| Formula | Space group | Case | Method | Remark | Result |
|---|---|---|---|---|---|
| ZrNb2MoN4(11-20) slab | P3m1 | t_film = 4.5 Å | DFT-PBEsol | - | density of states within about 0.2 eV of the Fermi energy 0.719 states/eV per atom |
| Sc2HfIn(110) slab | P4/mmm | t_film = 6.9 Å | HSE03+SOC | - | density of states within about 0.2 eV of the Fermi energy 1.001 states/eV per atom |
| Hf2Ir | I4/mmm | (001) surface, 5.2 Å film | DFT-r2SCAN | - | density of states within about 0.2 eV of the Fermi energy 0.779 states/eV per atom |
| TiRh2Sn | I4/mmm | - | r2SCAN+SOC | - | density of states within about 0.2 eV of the Fermi energy 0.500 states/eV per atom; Fermi-surface average of v_F 2.473 10⁵ m/s |
| Cu3Zn | Pm-3m | (111) surface, 8.4 Å film | DFT-HSE06 | doubtful: the k-mesh, or the interpolation on it, may be too coarse | density of states within about 0.2 eV of the Fermi energy 0.248 states/eV per atom |
| Hf2PdH2(101) slab | I4/mmm | t_film = 12.2 Å | DFT-r2SCAN | - | density of states within about 0.2 eV of the Fermi energy 0.556 states/eV per atom |
| BaCuAlSi2(100) slab | I-4m2 | t_film = 4.3 Å | DFT (LDA) | - | density of states within about 0.2 eV of the Fermi energy 0.517 states/eV per atom |
| YCuSi(11-20) slab | P6_3/mmc | t_film = 10.2 Å | DFT-r2SCAN | - | density of states within about 0.2 eV of the Fermi energy 0.357 states/eV per atom |
| CuSnSb2 | I-42d | (110) surface, 4.3 Å film | HLE17 | doubtful | density of states within about 0.2 eV of the Fermi energy 0.730 states/eV per atom |
| WRu3CoSi5(110) slab | P4mm | t_film = 6.2 Å | DFT-PBEsol | - | density of states within about 0.2 eV of the Fermi energy 0.631 states/eV per atom |
| CoPt2Ni2Si4 | - | (11-20) slab, ca. 8 Å thick | DFT (LDA) | - | density of states within about 0.2 eV of the Fermi energy 0.648 states/eV per atom |
| Ti2MnFe | Fm-3m | - | DFT (LDA) | - | density of states within about 0.2 eV of the Fermi energy 0.835 states/eV per atom; Fermi-surface average of v_F 3.491 10⁵ m/s; spin polarization near the Fermi level -19.10 %; largest on-site spin moment 0.338 Bohr magnetons |
| CeRuAsO | P4/nmm | - | PBEsol+SOC | - | density of states within about 0.2 eV of the Fermi energy 1.338 states/eV per atom; largest on-site spin moment 0.488 Bohr magnetons; maximum absolute m_orb over all atomic sites 0.409 Bohr magnetons |
| Zr2AuGe2(100) slab | P4/mbm | t_film = 6.8 Å | MS1 | - | density of states within about 0.2 eV of the Fermi energy 0.744 states/eV per atom |
| NiTi martensite(100) slab | - | t_film = 8.4 Å | DFT-PBEsol | - | density of states within about 0.2 eV of the Fermi energy 0.984 states/eV per atom |
| KZrTe2 | - | (11-20) slab, thickness ≈ 8 Å, indices referred to the ordered cell | DFT-PBEsol | - | density of states within about 0.2 eV of the Fermi energy 0.577 states/eV per atom |
| ordered WSe0.5Te1.5 | Pm | freestanding sheet, 2L | r2SCAN+D3(BJ) | - | density of states within about 0.2 eV of the Fermi energy 0.163 states/eV per atom |
| Ag2CuAl2(11-20) slab | R3m | t_film = 4.3 Å | HISS | doubtful | density of states within about 0.2 eV of the Fermi energy 0.402 states/eV per atom |
| Ru2AuAl3 | - | (110) slab, around 11 Å in thickness, indices relative to the ordered structure's axes, outermost Al exchanged for Mg | DFT-HSE06 | - | density of states within about 0.2 eV of the Fermi energy 0.404 states/eV per atom |
| VIr3(311) slab | Pm-3m | t_film = 5.7 Å | HSE12s | - | density of states within about 0.2 eV of the Fermi energy 0.755 states/eV per atom |
| PdIn2(111) slab | Fm-3m | t_film = 7.3 Å | TM | doubtful | density of states within about 0.2 eV of the Fermi energy 0.486 states/eV per atom |
| ScAuAg | - | (110) slab, approx. thickness 7 Å, Cd instead of the outermost Ag | WC | - | density of states within about 0.2 eV of the Fermi energy 0.517 states/eV per atom |
| IrRh2CoAl4 | R-3m | (11-20) surface, 10.4 Å film | DFT (LDA) | - | density of states within about 0.2 eV of the Fermi energy 0.519 states/eV per atom |
| TaNb2Si2 | P4/mbm | - | DFT (LDA) | - | density of states within about 0.2 eV of the Fermi energy 0.622 states/eV per atom |